Task: estimate the PBEsol result for Al2 Ga1 In2 N6 Sc1 (Cm) (remark: doubtful: it includes the strain energy of another functional's geometry).
Answer: formation energy -0.80 eV/atom

Q: What does PBEsol give for Fe3 Ge6 Hf1 Mn3 (P2)?
A: The formation energy is -0.34 eV/atom.

Q: What does r2SCAN give for Bi1 Sb3 Se3 Te3 (Cm) (remark: doubtful: it includes the strain energy of another functional's geometry)?
A: The formation energy is -0.22 eV/atom.

Q: What does r2SCAN give for chalcopyrite cadmium tin arsenide (I-42d)?
A: The formation energy is -0.20 eV/atom.
As measured, CdSnAs2 (I-42d) has a formation enthalpy of -60.7 kJ/mol, or -0.157 eV/atom.

Q: What does MACE-MPA-0 (machine-learned potential) give for C1 N3 Sc4 (Pm-3m)?
A: The formation energy is -1.49 eV/atom.

Q: What does PBE give for ordered Sc0.5In0.5N (Pmmn)?
A: The formation energy is -0.77 eV/atom.

Q: What does AM05 give for ordered Hf1.5Ti0.5CN (R3m) (remark: doubtful: it includes the strain energy of another functional's geometry)?
A: The formation energy is -1.55 eV/atom.

Task: estimate the LDA result for trigonal K1.5Na0.5SeO4 (remark: doubtful: it includes the strain energy of another functional's geometry).
Answer: formation energy -1.63 eV/atom